Mo3Al (space group #223), Cl at a vacancy trap on the Mo sublattice, Cl next to 3 Al and 6 Mo / r2SCAN meta-GGA (remark: rough, from a coarse k-mesh) / V_rel 3.2 Å3